DFT results

Task: estimate the HISS result for TiPtAu7 (Imm2) (remark: doubtful: it includes the strain energy of another functional's geometry).
Answer: mixing energy relative to TiPt$_8$ and TiAu$_8$ in the I4/mmm structure 5.110 meV atom⁻¹